r2SCAN run on pentatitanium trisilicide (P6_3/mcm), Zr replacing Si (ZrSi), rich limits set by the pure elements or spontaneous vacancies, ignoring other compounds (remark: not checked against measurements) finished: dissolution energy of Zr from bulk Zr (Ti-rich) = 2.09 eV, dissolution energy of Zr from bulk Zr (Si-rich) = 4.26 eV
r2SCAN on r2SCAN+rVV10 geometries run on amorphous HfAl2O5, one H2 molecule, at one cell's lowest site, centred 2.27 Å from the nearest atom of the undisturbed glass, closest contact H to O 2.03 Å (remark: not checked against measurements; a learned potential made the glass; for the intact gas, which may also react with the glass) finished: E_sol (vs. free gas, < 0 if bound) = 0.36 eV
RPBE on r2SCAN geometries run on an extra In atom in amorphous TiN, relaxed from the largest voids, mean over sites (remark: not checked against measurements; a learned potential made the glass; the glass settled further at some sites) finished: E_sol vs. bulk In = 1.95 eV
PBEsol on r2SCAN geometries run on zirconium(IV) carbide (Fm-3m), Ir replacing C (IrC), rich limits set by the pure elements or spontaneous vacancies, ignoring other compounds (remark: not checked against measurements) finished: dissolution energy of Ir from bulk Ir (Zr-rich) = 4.15 eV, dissolution energy of Ir from bulk Ir (C-rich) = 5.12 eV
r2SCAN run on Mo3Al (Pm-3n), Na replacing Al (NaAl), rich limits set by the pure elements or spontaneous vacancies, ignoring other compounds (remark: not checked against measurements) finished: dissolution energy of Na from bulk Na (Mo-rich) = 3.64 eV, dissolution energy of Na from bulk Na (Al-rich) = 4.67 eV
r2SCAN on r2SCAN+rVV10 geometries run on glassy SiO_x at x = 1.5 (Si44O66 structural model), one Ar atom, at one cell's lowest site, centred 3.1 Å from the nearest atom of the undisturbed glass, closest contact Ar to O 3.13 Å (remark: not checked against measurements; the glass is a bond-switching model) finished: E_sol (vs. free gas, < 0 if bound) = -0.05 eV
r2SCAN run on molybdenum (Im-3m), I interstitial (I_{i}), most stable site, I next to 9 Mo, host Mo displaced off the lattice sites, I taken from I2 gas (remark: not checked against measurements; the small cell strains the interstitial, raising its energy) finished: E_sol (no ZPE) = 11.01 eV, E_sol (with ZPE) = 11.04 eV
r2SCAN run on Si atom dissolved interstitially in amorphous Ru50Zr50, relaxed from the largest voids, mean over sites (remark: not checked against measurements; a learned potential made the glass) finished: E_sol vs. bulk Si = -1.25 eV
r2SCAN+rVV10 run on In2O3 in non-crystalline form, one H2O molecule, at one cell's lowest site, centred 1.82 Å from the nearest atom of the undisturbed glass, closest contact H to O 1.30 Å (remark: not checked against measurements; a learned potential made the glass; for the intact gas, which may also react with the glass; a lower site may be missing) finished: E_sol (vs. free gas, < 0 if bound) = -0.03 eV, vibrational zero-point contribution to the solution energy E_sol = 0.04 eV
optB86b-vdW on r2SCAN geometries run on NiSi2 (Fm-3m), Hf on Ni's site (remark: not checked against measurements) finished: defect formation energy of dissolved Hf, chemical potentials fixed by bulk Hf and bulk Ni = 3.02 eV
RPBE on rescaled r2SCAN geometries run on dititanium nitride (P4_2/mnm), I interstitial (I_{i}), most stable site, I next to 8 Ti and 3 N, host Ti/N displaced off the lattice sites, I taken from HI with release of H2 (remark: not checked against measurements; the lowest interstitial has a host atom off its site, which may take a high barrier to reach; in the undisturbed crystal it would dissolve less, bind to vacancies more strongly and perhaps move faster; the small cell strains the interstitial, raising its energy) finished: E_sol (no ZPE) = 7.00 eV, zero-point-corrected dissolution energy (zero-point term from r²SCAN) = 7.03 eV
optB86b-vdW on r2SCAN geometries run on RuTi (Pm-3m), Ga replacing Ti (GaTi), rich limits set by the pure elements or spontaneous vacancies, ignoring other compounds (remark: not checked against measurements) finished: dissolution energy of Ga from bulk Ga (Ru-rich) = -1.32 eV, dissolution energy of Ga from bulk Ga (Ti-rich) = 0.20 eV
PBEsol on r2SCAN geometries run on TiAlN2 (I4_1/amd), Fe interstitial (Fe_{i}), an ordered alloy (remark: not checked against measurements) finished: E_sol(Fe) vs. bulk Fe = 6.59 eV
PBEsol on rescaled r2SCAN geometries run on trinickel silicide (Pm-3m), bound Br–vacancy pair, with the vacancy on the Si site,, Br next to 12 Ni, including the vacancy's formation, Br taken from Br2 gas, removed Si referred to the pure element (remark: not checked against measurements) finished: E_sol (no ZPE) = 4.57 eV, zero-point-corrected dissolution energy (zero-point term from r²SCAN) = 4.59 eV
RPBE on r2SCAN geometries run on tungsten mononitride (Pm-3m), Pd replacing W (PdW) (remark: not checked against measurements) finished: defect formation energy of dissolved Pd, chemical potentials fixed by bulk Pd and bulk W = 3.20 eV
PBEsol on r2SCAN geometries run on Nb (Im-3m), La on Nb's site (remark: not checked against measurements) finished: E_sol(La) vs. bulk La = 1.65 eV
RPBE on r2SCAN geometries run on titanium disilicide (Cmcm), Sb replacing Si (SbSi), the lowest of the inequivalent sites, rich limits set by the pure elements or spontaneous vacancies, ignoring other compounds (remark: not checked against measurements) finished: dissolution energy of Sb from bulk Sb (Ti-rich) = 0.94 eV, dissolution energy of Sb from bulk Sb (Si-rich) = 1.63 eV
r2SCAN run on iridium(IV) oxide (P4_2/mnm), Bi replacing O (BiO), rich limits set by the pure elements or spontaneous vacancies, ignoring other compounds (remark: not checked against measurements) finished: dissolution energy of Bi from bulk Bi (Ir-rich) = 7.61 eV, dissolution energy of Bi from bulk Bi (O-rich) = 9.04 eV
optB86b-vdW on r2SCAN geometries run on zirconium boride (P6/mmm), Ag replacing B (AgB), rich limits set by the pure elements or spontaneous vacancies, ignoring other compounds (remark: not checked against measurements; may not be converged with the cell's size) finished: dissolution energy of Ag from bulk Ag (Zr-rich) = 3.91 eV, dissolution energy of Ag from bulk Ag (B-rich) = 5.49 eV
optB86b-vdW on r2SCAN geometries run on NbSi2 (P6222), Ca on Si's site (remark: not checked against measurements) finished: defect formation energy of dissolved Ca, chemical potentials fixed by bulk Ca and bulk Si = 3.01 eV
optB86b-vdW on r2SCAN geometries run on titanium carbosilicide (P6_3/mmc), Bi replacing Si (BiSi) (remark: not checked against measurements) finished: defect formation energy of dissolved Bi, chemical potentials fixed by bulk Bi and bulk Si = 1.24 eV
HSE06 on r2SCAN geometries run on extra nickel atom in phosphosilicate glass with a 1:8 P-to-Si ratio, charge 0, mean over cells' lowest sites (remark: not checked against measurements; the glass is a bond-switching model) finished: solution energy referenced to the isolated Ni atom = -1.49 eV
RPBE on r2SCAN geometries run on zirconium (P6_3/mmc), substitutional Nb atom (NbZr) (remark: not checked against measurements) finished: E_sol(Nb) vs. bulk Nb = 0.63 eV
r2SCAN run on gold dialuminide (Fm-3m), vanadium replacing Al, rich limits set by the pure elements or spontaneous vacancies, ignoring other compounds (remark: not checked against measurements) finished: dissolution energy of V from bulk V (Au-rich) = 0.64 eV, dissolution energy of V from bulk V (Al-rich) = 1.36 eV
RPBE on r2SCAN geometries run on WC (P-6m2), Sb on C's site (remark: not checked against measurements) finished: solution energy of Sb relative to bulk Sb and diamond = 8.65 eV
RPBE on r2SCAN geometries run on Ta4N5 (I4/m), Zn replacing N (ZnN), the lowest of the inequivalent sites, rich limits set by the pure elements or spontaneous vacancies, ignoring other compounds (remark: not checked against measurements) finished: dissolution energy of Zn from bulk Zn (Ta-rich) = 2.07 eV, dissolution energy of Zn from bulk Zn (N-rich) = 3.48 eV
PBEsol on r2SCAN geometries run on columbium carbide (Fm-3m), Ca replacing Nb (CaNb) (remark: not checked against measurements; the ideal crystal is unstable in this method) finished: defect formation energy of dissolved Ca, chemical potentials fixed by bulk Ca and bulk Nb = 2.26 eV
r2SCAN run on trimolybdenum silicide (Pm-3n), Ca replacing Si (CaSi) (remark: not checked against measurements) finished: defect formation energy of dissolved Ca, chemical potentials fixed by bulk Ca and bulk Si = 5.32 eV
optB86b-vdW on r2SCAN geometries run on tungsten silicide (I4/mmm), Sc replacing Si (ScSi) (remark: not checked against measurements; may not be converged with the cell's size) finished: defect formation energy of dissolved Sc, chemical potentials fixed by bulk Sc and bulk Si = 1.02 eV
PBEsol on rescaled r2SCAN geometries run on wolfram (Pm-3n), Cl bound to a monovacancy, the lowest of the inequivalent W sites, Cl next to 8 W, including the vacancy's formation, Cl taken from HCl with release of H2 (remark: not checked against measurements) finished: E_sol (no ZPE) = 4.94 eV, zero-point-corrected dissolution energy (zero-point term from r²SCAN) = 4.93 eV
RPBE on r2SCAN geometries run on rhodium aluminide (Pm-3m), Si replacing Al (SiAl), rich limits set by the pure elements or spontaneous vacancies, ignoring other compounds (remark: not checked against measurements) finished: dissolution energy of Si from bulk Si (Rh-rich) = -0.88 eV, dissolution energy of Si from bulk Si (Al-rich) = 0.70 eV
optB86b-vdW on r2SCAN geometries run on niobium trialuminide (I4/mmm), Mo replacing Al (MoAl), the lowest of the inequivalent sites (remark: not checked against measurements) finished: defect formation energy of dissolved Mo, chemical potentials fixed by bulk Mo and bulk Al = 2.03 eV